First-principles data

Calculations on C_N at the (111) intrinsic stacking fault in cubic BN [No. 216] (charge -1) with PBEsol on r²SCAN geometries (remark: not checked against measurements) yield a segregation energy (on the site nearest the fault plane, negative if bound, from the side of the polar fault on which the guest's energy is lower) of 0.019 eV and a segregation energy (on the lowest site near the fault, negative if bound, from the side of the polar fault on which the guest's energy is lower) of -0.025 eV.

Calculations on Mg substituting for Al at the (112) antiphase boundary in cubic AlNi [No. 221] (with a shift of 1/2[11-1]) with PBEsol on r²SCAN geometries (remark: not checked against measurements) yield a segregation energy (on the site nearest the fault plane, negative if bound) of -0.149 eV.

With DFT-r2SCAN, we obtain for tin on a tantalum site at a coherent twin boundary (CTB) on (112) in cubic Ta [No. 229] (after sliding sideways from the ideal structure) (remark: not checked against measurements) a segregation energy (on the site nearest the fault plane, negative if bound) of -0.046 eV.

Calculations on Si on N's site at the prismatic stacking fault on (11-20) in AlN [P63mc] (with a shift of 1/2[1-101], charge -1) with DFT-r2SCAN (remark: not checked against measurements) yield a segregation energy (on the site nearest the fault plane, negative if bound) of -1.252 eV.

Calculations on Al_Pt at the (111) intrinsic stacking fault in cubic Pt [No. 225] with PBEsol on r²SCAN geometries (remark: not checked against measurements) yield a segregation energy (on the site nearest the fault plane, negative if bound) of -0.003 eV and a segregation energy (on the lowest site near the fault, negative if bound) of -0.041 eV.

With PBEsol on r²SCAN geometries, we obtain for Y_Ru at the (0001) I2 stacking fault in hexagonal Ru [No. 194] (remark: not checked against measurements; the reference site may not be converged) a segregation energy (on the site nearest the fault plane, negative if bound) of -0.945 eV.

With r²SCAN (VASP), we obtain for Pt interstitial at the (111) intrinsic stacking fault in cubic Ge [No. 227] (charge 0) (remark: not checked against measurements) a segregation energy (on the lowest site in the fault, negative if bound) of -0.356 eV.

Calculations on Li on Zn's site at the coherent twin boundary on (111) in ZnTe [F-43m] (a rotation twin, charge -1) with PBEsol on r²SCAN geometries (remark: not checked against measurements) yield a segregation energy (on the site nearest the fault plane, negative if bound, from the side of the polar fault on which the guest's energy is lower) of 0.001 eV.

Calculations on Mo_Zr at the (0001) I2 stacking fault in hexagonal Zr [No. 194] with RPBE on r²SCAN geometries (remark: not checked against measurements; a lower structure may be missing) yield a segregation energy (on the site nearest the fault plane, negative if bound) of -0.100 eV and a segregation energy (on the lowest site near the fault, negative if bound) of -0.174 eV.

Calculations on tantalum on a gold site at a coherent twin boundary (CTB) on (111) in cubic Au [No. 225] with RPBE on r²SCAN geometries (remark: not checked against measurements) yield a segregation energy (on the site nearest the fault plane, negative if bound) of 0.064 eV and a segregation energy (on the lowest site near the fault, negative if bound) of 0.013 eV.

Calculations on Si replacing W at the peak of the γ-surface path for a 1/2[1-11] displacement on (110) in cubic W [No. 229] with RPBE on r²SCAN geometries (remark: not checked against measurements) yield a segregation energy (on the site nearest the fault plane, negative if bound) of -0.807 eV.

With PBEsol on r²SCAN geometries, we obtain for Li replacing Mo at the peak of the γ-surface path for a 1/2[11-1] displacement on (112) in cubic Mo [No. 229] (remark: not checked against measurements) a segregation energy (on the site nearest the fault plane, negative if bound) of -0.459 eV.

Calculations on rhenium on an iridium site at a coherent twin boundary (CTB) on (111) in cubic Ir [No. 225] with RPBE on r²SCAN geometries (remark: not checked against measurements; the reference site may not be converged) yield a segregation energy (on the site nearest the fault plane, negative if bound) of -0.078 eV.

Calculations on As_C at the (4,4) quadruple Shockley stacking fault (4SSF) on (0001) in hexagonal CSi [No. 186] (4H polytype, Zhdanov numbers counted towards the Si face, charge +1) with HSE06 on r²SCAN geometries (VASP) (remark: not checked against measurements; uncertain by about 0.01 eV from the potential step across the fault) yield a segregation energy (on the site nearest the fault plane, negative if bound, from the bulk's cubic site, from the side of the polar fault on which the guest's energy is lower) of 0.138 eV and a segregation energy (on the lowest site near the fault, negative if bound, from the bulk's cubic site, from the side of the polar fault on which the guest's energy is lower) of 0.106 eV.

Calculations on one oxygen atom incorporated in delta-phase Ni2Si at the silicon lattice site 0.6 Å below the (100) surface terminated by nickel (axes b < a < c) with r²SCAN+rVV10 on rescaled rev-vdW-DF2 geometries (remark: the same calculation in rev-vdW-DF2 missed its lab check on pure metals) yield a segregation energy (from the like site 3.5 Å deep, negative if this site is favored) of -1.92 eV.

Calculations on Si_N at the (0001) I1 stacking fault in hexagonal GaN [No. 186] (charge -1) with PBEsol on r²SCAN geometries (remark: not checked against measurements) yield a segregation energy (on the site nearest the fault plane, negative if bound, from the side of the polar fault on which the guest's energy is lower) of -0.051 eV.